Q: What does PBE0-D3(BJ)/SMD//B3LYP-D4 give for the aqueous cleavage of the Si-O bond of Si(CH=CH2)(OH)2-OSiH3 (a cluster model of a low-k film or a silane's monolayer) by acid hydrolysis with H3O⁺ (3 further explicit waters, etchant at 1 mol/L, an alternative to the lowest path found, direct path with no adduct) (remark: this method missed its lab check; probably too high, as the hydronium must stay beside the bond)?
A: The ΔG‡(25 °C, largest rise from reactants or any earlier minimum) is 101.0 kJ mol⁻¹.

Q: What does r2SCAN-D4/SMD//B3LYP-D4 give for the aqueous cleavage of the Si-H bond of Si(OSiH3)3-H (a cluster model of silicon's native oxide) by HF with HCl (3 further explicit waters, etchant at 1 mol/L, its parts already together, associative path) (remark: this method missed its lab check)?
A: The ΔG‡(25 °C, largest rise from reactants or any earlier minimum) is 90.7 kJ mol⁻¹ and the log10 of the Eyring rate constant per bond (s⁻¹) at 25 °C and 1 M preassociated etchant is -3.1.

Task: estimate the ωB97M-V/C-PCM//B3LYP-D4 result for the aqueous oxidation of the Ge-Si bond of GeH(OH)2-SiH3 (a cluster model of SiGe) by H2O2 (3 further explicit waters, etchant at 1 mol/L, an alternative to the lowest path found, multistep oxidation) (remark: this method missed its lab check; rough, as a constrained structure stands in for a saddle; ωB97M-V's barriers for Ge and SiGe are far above those from measured etch rates).
Answer: ΔG‡(25 °C, largest rise from reactants or any earlier minimum) 92.7 kJ mol⁻¹

Task: estimate the PBE0-D3(BJ)/SMD//B3LYP-D4 result for the aqueous cleavage of the Ga-O bond of Ga(OH)2(H2O)-OSn(OH)3 (a cluster model of an oxide of In, Ga, Zn or Sn, such as IGZO or ITO) by OH⁻ (3 further explicit waters, etchant at 1 mol/L, hydrolysis) (remark: this method missed its lab check; the metal has fewer neighbors than in many solids, so may react far more easily than its film; the metal may hold too few waters; ωB97M-V's barriers on metals are below measured ones; forms with a further bridge, which can be much lower, were left out).
Answer: ΔG‡(25 °C, largest rise from reactants or any earlier minimum) 25.2 kJ mol⁻¹ and common logarithm of the transition-state theory (TST) rate per bond per second in 1 molar etchant at 25 °C 8.4

Task: estimate the r2SCAN-D4/SMD//B3LYP-D4 result for H₃PO₄ attack on Si(OH)₃-OB(OH)₃⁻, a cluster representing borosilicate glass, with Si–O bond breaking in aqueous medium (3 further explicit waters, etchant at 1 mol/L, associative path) (remark: this method missed its lab check).
Answer: ΔG‡(25 °C, largest rise from reactants or any earlier minimum) 57.5 kJ mol⁻¹ and common logarithm of the transition-state theory (TST) rate per bond per second in 1 molar etchant at 25 °C 2.7

Task: estimate the ωB97M-V/C-PCM//B3LYP-D4 result for the aqueous cleavage of the Si-Si bond of SiH2(OH)-SiH2SiH3 (a cluster model of silicon) by HF (3 further explicit waters, etchant at 1 mol/L, an alternative to the lowest path found, associative path) (remark: this method missed its lab check).
Answer: ΔG‡(25 °C, largest rise from reactants or any earlier minimum) 88.4 kJ mol⁻¹

Q: What does ωB97M-V/C-PCM//B3LYP-D4 give for neutral aqueous hydrolysis of the Si-O bond in the HSQ model cluster SiH₃-OSiH₃ (3 further explicit waters, in pure water, associative path) (remark: this method missed its lab check)?
A: The ΔG‡(25 °C, largest rise from reactants or any earlier minimum) is 96.4 kJ mol⁻¹ and the log10 of the Eyring rate constant per bond (s⁻¹) in pure water at 25 °C is -4.1.

Task: estimate the ωB97M-V/SMD//B3LYP-D4 result for aqueous Ti-O scission with H₂PO₄⁻ as the etching species (Ti(OH)₃-OTi(OH)₃ cluster for TiO₂) (3 further explicit waters, etchant at 1 mol/L, a second alternative to the lowest path found, a path on which the metal first binds the new group) (remark: this method missed its lab check; the metal has fewer neighbors than in many solids, so may react far more easily than its film; the metal may hold too few waters; ωB97M-V's barriers on metals are below measured ones; forms with a further bridge, which can be much lower, were left out).
Answer: ΔG‡(25 °C, largest rise from reactants or any earlier minimum) 63.2 kJ mol⁻¹

Q: What does ωB97M-V/SMD//B3LYP-D4 give for the aqueous cleavage of the Si-Si bond of SiH2(OH)-SiH2CH3 (a cluster model of carbon-doped silicon) by OH⁻ (3 further explicit waters, etchant at 1 mol/L, associative path) (remark: this method missed its lab check)?
A: The ΔG‡(25 °C, largest rise from reactants or any earlier minimum) is 54.9 kJ mol⁻¹, the common logarithm of the transition-state theory (TST) rate per bond per second in 1 molar etchant at 25 °C is 3.2 and the log k_2 (Eyring, per bond, k_2 in M⁻¹ s⁻¹, 25 °C, infinite dilution) is 4.9.

Task: estimate the ωB97M-V/C-PCM//B3LYP-D4 result for the silicon nitride wet-etch step in which aqueous H₃O⁺ breaks the Si-N bond of the model cluster Si(NH₂)₃-NHSi(NH₂)₃ by acid hydrolysis (3 further explicit waters, etchant at 1 mol/L, associative path) (remark: this method missed its lab check; probably overstates the barrier, as another protonated group would leave first; another path, with a much lower barrier, may be taken instead; ωB97M-V's Si-N barriers are far below those from measured etch rates).
Answer: ΔG‡(25 °C, largest rise from reactants or any earlier minimum) 58.9 kJ mol⁻¹ and common logarithm of the transition-state theory (TST) rate per bond per second in 1 molar etchant at 25 °C 2.5

Q: What does ωB97M-V/SMD//B3LYP-D4 give for Si-Si bond cleavage in Si(OH)₃-SiH₃ (a cluster model of silicon) by OH⁻ in aqueous solution (3 further explicit waters, etchant at 1 mol/L, associative path) (remark: this method missed its lab check)?
A: The ΔG‡(25 °C, largest rise from reactants or any earlier minimum) is 45.4 kJ mol⁻¹, the common logarithm of the transition-state theory (TST) rate per bond per second in 1 molar etchant at 25 °C is 4.8 and the log k_2 (Eyring, per bond, k_2 in M⁻¹ s⁻¹, 25 °C, infinite dilution) is 7.3.

Q: What does ωB97M-V/C-PCM//B3LYP-D4 give for Si–O bond cleavage in Si(OSiH₃)F₂-OSiH₃ (a cluster model of SiO₂) by HF in aqueous solution (no further explicit waters, etchant at 1 mol/L, an alternative to the lowest path found, associative path) (remark: this method missed its lab check)?
A: The ΔG‡(25 °C, largest rise from reactants or any earlier minimum) is 112.1 kJ mol⁻¹.

Task: estimate the ωB97M-V/SMD//B3LYP-D4 result for the aqueous cleavage of the B-O bond of [B(OH)2F-OSiH3]⁻ (a cluster model of borosilicate glass) by water (helped by H3PO4) (3 further explicit waters, etchant at 1 mol/L, dissociative path) (remark: this method missed its lab check).
Answer: ΔG‡(25 °C, largest rise from reactants or any earlier minimum) 25.9 kJ mol⁻¹ and common logarithm of the transition-state theory (TST) rate per bond per second in 1 molar etchant at 25 °C 8.3

Q: What does LC-ωPBE-D3(BJ)/SMD//B3LYP-D4 give for the aqueous cleavage of the Ge-O bond of GeCl(OH)2-OGeH3 (a cluster model of GeO2) by acid hydrolysis with H3O⁺ (3 further explicit waters, etchant at 1 mol/L, an alternative to the lowest path found, associative path) (remark: this method missed its lab check)?
A: The ΔG‡(25 °C, largest rise from reactants or any earlier minimum) is 61.7 kJ mol⁻¹.

Task: estimate the ωB97M-V/C-PCM//B3LYP-D4 result for GeF₃–SiH₃ + H2O (aqueous Ge–Si cleavage, SiGe cluster model) (3 further explicit waters, in pure water, associative path) (remark: this method missed its lab check; ωB97M-V's barriers for Ge and SiGe are far above those from measured etch rates).
Answer: ΔG‡(25 °C, largest rise from reactants or any earlier minimum) 193.1 kJ mol⁻¹ and log10 of the Eyring rate constant per bond (s⁻¹) in pure water at 25 °C -21.0

Task: estimate the LC-ωPBE-D3(BJ)/SMD//B3LYP-D4 result for wet-chemical Si-Si bond oxidation by aqueous peracetic acid in a SiH₂(OH)-Si(SiH₃)₃ cluster representing silicon (3 further explicit waters, etchant at 1 mol/L, an alternative to the lowest path found, multistep oxidation) (remark: this method missed its lab check).
Answer: ΔG‡(25 °C, largest rise from reactants or any earlier minimum) 99.6 kJ mol⁻¹

Q: What does r2SCAN-D4/SMD//B3LYP-D4 give for oxidation by aqueous H₂O₂ of the Si–H bond in SiGe modeled as a Si(GeH₃)(OH)₂–H cluster (3 further explicit waters, etchant at 1 mol/L, multistep oxidation) (remark: this method missed its lab check)?
A: The ΔG‡(25 °C, largest rise from reactants or any earlier minimum) is 62.7 kJ mol⁻¹ and the common logarithm of the transition-state theory (TST) rate per bond per second in 1 molar etchant at 25 °C is 1.8.

Task: estimate the ωB97M-V/C-PCM//B3LYP-D4 result for the aqueous cleavage of the Sn-O bond of Sn(CH3)(OH)2-OSn(OH)2CH3 (a cluster model of a tin-oxo resist) by oxalic acid (3 further explicit waters, etchant at 1 mol/L, a path on which the metal first binds the new group) (remark: this method missed its lab check; the metal has fewer neighbors than in many solids, so may react far more easily than its film; the metal may hold too few waters; ωB97M-V's barriers on metals are below measured ones; forms with a further bridge, which can be much lower, were left out).
Answer: ΔG‡(25 °C, largest rise from reactants or any earlier minimum) 34.9 kJ mol⁻¹ and common logarithm of the transition-state theory (TST) rate per bond per second in 1 molar etchant at 25 °C 6.7

Task: estimate the PBE0-D3(BJ)/SMD//B3LYP-D4 result for Si(OH)₂F–OSi(OH)₃ + H2O (aqueous Si–O cleavage, SiO₂ cluster model) (3 further explicit waters, in pure water, associative path) (remark: this method missed its lab check).
Answer: ΔG‡(25 °C, largest rise from reactants or any earlier minimum) 56.0 kJ mol⁻¹ and log10 of the Eyring rate constant per bond (s⁻¹) in pure water at 25 °C 3.0

Task: estimate the DLPNO-CCSD(T)/CBS//B3LYP-D4 plus ωB97M-V/SMD solvation result for Si-Si bond cleavage in SiH₂(SiH₃)-SiH₃ (a cluster model of silicon) by OH⁻ in aqueous solution (3 further explicit waters, etchant at 1 mol/L, associative path) (remark: this method missed its lab check).
Answer: ΔG‡(25 °C, largest rise from reactants or any earlier minimum) 60.1 kJ mol⁻¹ and common logarithm of the transition-state theory (TST) rate per bond per second in 1 molar etchant at 25 °C 2.3

Task: estimate the PBE0-D3(BJ)/SMD//B3LYP-D4 result for the In(OH)₂(H₂O)-AsH₂ + Br₂ reaction in water (In–As bond oxidation, cluster model of InAs) (3 further explicit waters, etchant at 1 mol/L, multistep oxidation) (remark: this method missed its lab check; another path, with a much lower barrier, may be taken instead; rough, as its top isn't a saddle; the metal has fewer neighbors than in many solids, so may react far more easily than its film; the metal may hold too few waters; ωB97M-V's barriers on metals are below measured ones).
Answer: ΔG‡(25 °C, largest rise from reactants or any earlier minimum) 19.1 kJ mol⁻¹ and common logarithm of the transition-state theory (TST) rate per bond per second in 1 molar etchant at 25 °C 9.4

Q: What does LC-ωPBE-D3(BJ)/SMD//B3LYP-D4 give for Si–O bond cleavage in Si(OH)₂F-OSiH₃ (a cluster model of SiO₂) by HCl in aqueous solution (3 further explicit waters, etchant at 1 mol/L, its parts already together, a second alternative to the lowest path found, associative path) (remark: this method missed its lab check)?
A: The ΔG‡(25 °C, largest rise from reactants or any earlier minimum) is 86.9 kJ mol⁻¹.

Q: What does ωB97M-V/C-PCM//B3LYP-D4 give for Al–N bond cleavage in Al(OH)₂(H₂O)-NHAl(OH)₂(H₂O) (a cluster model of AlN) by HCl in aqueous solution (3 further explicit waters, etchant at 1 mol/L, its parts already together, a path on which the metal first binds the new group) (remark: this method missed its lab check; the metal has fewer neighbors than in many solids, so may react far more easily than its film; the metal may hold too few waters; ωB97M-V's barriers on metals are below measured ones; forms with a further bridge, which can be much lower, were left out)?
A: The ΔG‡(25 °C, largest rise from reactants or any earlier minimum) is 42.3 kJ mol⁻¹ and the log10 of the Eyring rate constant per bond (s⁻¹) at 25 °C and 1 M preassociated etchant is 5.4.

Task: estimate the PBE0-D3(BJ)/SMD//B3LYP-D4 result for the aqueous cleavage of the Si-O bond of SiF3-OB(OH)3⁻ (a cluster model of borosilicate glass) by F⁻ (3 further explicit waters, etchant at 1 mol/L, an alternative to the lowest path found, associative path) (remark: this method missed its lab check; continuum solvation is poor at so high a charge).
Answer: ΔG‡(25 °C, largest rise from reactants or any earlier minimum) 50.2 kJ mol⁻¹